Simulation summary

Ta2GaSe2 (space group R-3m) by rev-vdW-DF2 → N(E) within ~0.2 eV of EF 0.451 states/eV per atom
WPd2Ag (space group P4/mmm), at a pressure of 16 GPa by HSEsol → N(E) within ~0.2 eV of EF 0.674 states/eV per atom, Fermi-surface average of vF 4.692 10⁵ m/s